DFT results

C14 MgCo2 (space group P63/mmc) by GGA-PBEsol -> electron phonon coupling lambda (carriers by spin, minority) 0.91, transport electron phonon coupling (carriers by spin, minority) 0.88